amorphous oxide of In and Ga in the atomic ratio 1:5, Ga atom (bonded to 4 O; 3.94 Å from the defect) at an O vacancy holding two H (charge +2; as one H on metal and a hydroxyl; the missing O was bonded to 3 Ga; nearest metals Ga at 1.9 Å, Ga at 1.9 Å, Ga at 3.1 Å, Ga at 3.8 Å and Ga at 3.9 Å)
functional: LAK on r²SCAN geometries
remark: such values missed their lab check; a learned potential made the glass
⁷¹Ga NMR quadrupolar coupling parameter C_Q: -15.0 MHz

amorphous phase of In-Ga-Zn-O with 2:3:1 cation stoichiometry, Ga atom (neighbours O at 1.82, 1.83, 1.84 and 1.88 Å; nearest metal Ga at 3.04 Å; 2.37 Å from the defect) at interstitial H (charge +1; as a hydroxyl; nearest metals Ga at 2.4 Å, In at 2.5 Å, Ga at 2.5 Å, Ga at 2.8 Å and Ga at 3.0 Å)
functional: HSE06 on r²SCAN geometries
remark: such values missed their lab check; a learned potential made the glass; includes a lasting rearrangement of the glass
⁷¹Ga NMR quadrupolar coupling parameter C_Q: 13.1 MHz
EFG asymmetry parameter η: 0.49

amorphous Ga-Zn oxide (Ga:Zn = 5:1), Ga atom (bonded to 4 O; 2.33 Å from the defect) at interstitial H (charge -1; as H on metal; nearest metals Ga at 1.6 Å, Ga at 2.3 Å, Ga at 2.8 Å, Ga at 2.9 Å and Zn at 3.0 Å)
functional: HSE06 on r²SCAN geometries
remark: such values missed their lab check; a learned potential made the glass; usually not the lowest form at this charge; the sign means little, as η is near 1
⁷¹Ga NMR quadrupolar coupling parameter C_Q: -11.4 MHz

amorphous Ga-Zn oxide (Ga:Zn = 1:1), Ga atom (bonded to 4 O at 1.79 to 1.88 Å), defect-free, quenched sample 6
functional: r²SCAN with semicore states
remark: such values missed their lab check; a learned potential made the glass
⁷¹Ga NMR quadrupolar coupling parameter C_Q: -21.5 MHz

amorphous oxide of Ga and Zn in the atomic ratio 2:1, Ga atom (bonded to 4 O; 2.91 Å from the defect) at interstitial H (charge -1; as H on metal; nearest metals Ga at 1.6 Å, Zn at 1.8 Å, Ga at 2.9 Å, Ga at 3.2 Å and Zn at 3.2 Å)
functional: HSE06 on r²SCAN geometries
remark: such values missed their lab check; a learned potential made the glass; usually not the lowest form at this charge
⁷¹Ga NMR quadrupolar coupling parameter C_Q: -15.6 MHz

Ga2O3 (amorphous), Ga atom (bonded to 4 O; 2.50 Å from the defect) at an O vacancy (charge +2; the missing O was bonded to 3 Ga; nearest metals Ga at 1.8 Å, Ga at 2.5 Å, Ga at 2.5 Å, Ga at 2.5 Å and Ga at 3.1 Å)
functional: LAK on r²SCAN geometries
remark: such values missed their lab check; a learned potential made the glass; includes a lasting rearrangement of the glass
⁷¹Ga NMR quadrupolar coupling parameter C_Q: -13.4 MHz

amorphous phase of In-Ga-Zn-O with 1:4:1 cation stoichiometry, Ga atom (bonded to 4 O at 1.82 to 1.87 Å), pristine, quenched model 7
functional: r²SCAN with semicore states
remark: such values missed their lab check; a learned potential made the glass
⁷¹Ga NMR quadrupolar coupling parameter C_Q: -4.8 MHz

amorphous oxide of In and Ga in the atomic ratio 2:1, Ga atom (bonded to 5 O at 1.86 to 2.08 Å) (the higher in coupling of 2 such), pristine, quenched model 4
functional: r²SCAN with semicore states
remark: such values missed their lab check; a learned potential made the glass
⁷¹Ga NMR quadrupolar coupling parameter C_Q: -25.8 MHz

amorphous oxide of Ga and Zn in the atomic ratio 1:5, Ga atom (bonded to 4 O; 3.57 Å from the defect) at an O vacancy (charge 0; the missing O was bonded to 4 Zn; nearest metals Zn at 1.5 Å, Zn at 1.7 Å, Zn at 2.4 Å, Zn at 2.9 Å and Zn at 3.0 Å)
functional: r2SCAN
remark: such values missed their lab check; a learned potential made the glass; includes a lasting rearrangement of the glass; the sign means little, as η is near 1
⁷¹Ga NMR quadrupolar coupling parameter C_Q: 14.9 MHz
EFG asymmetry parameter η: 0.99

amorphous oxide of In and Ga in the atomic ratio 1:2, Ga atom (bonded to 5 O; 3.63 Å from the defect) at an O vacancy holding one H (charge -1; as H on metal; the missing O was bonded to 3 Ga; nearest metals Ga at 2.0 Å, Ga at 2.0 Å, Ga at 2.6 Å, In at 3.2 Å and Ga at 3.3 Å)
functional: HSE06 on r²SCAN geometries
remark: such values missed their lab check; a learned potential made the glass; metals trap two of the electrons, and in HSE06 such forms are almost never as stable as charge +1
⁷¹Ga NMR quadrupolar coupling parameter C_Q: -20.1 MHz

amorphous oxide of Ga and Zn in the atomic ratio 1:2, Ga atom (bonded to 4 O; 3.64 Å from the defect) at interstitial H (charge +1; as a hydroxyl; nearest metals Zn at 2.5 Å, Ga at 2.5 Å, Zn at 2.6 Å, Zn at 2.9 Å and Zn at 3.1 Å)
functional: r2SCAN
remark: such values missed their lab check; a learned potential made the glass
⁷¹Ga NMR quadrupolar coupling parameter C_Q: -9.4 MHz
EFG asymmetry parameter η: 0.71

amorphous In-Ga-Zn oxide (In:Ga:Zn = 1:3:2), Ga atom (bonded to 4 O and 1 H; to 4 O without the defect; 1.83 Å from the defect) at an O vacancy with one H 2.6 Å away (charge -1; as H on metal; the missing O was bonded to 1 Ga and 3 Zn; the metals nearest to the vacant site are Ga at 1.5 Å, Zn at 1.7 Å, Zn at 1.8 Å, Zn at 3.0 Å and Ga at 3.3 Å)
functional: r2SCAN
remark: such values missed their lab check; a learned potential made the glass; metals trap two of the electrons, and in HSE06 such forms are almost never as stable as charge +1
⁷¹Ga NMR quadrupolar coupling parameter C_Q: -32.2 MHz
EFG asymmetry parameter η: 0.33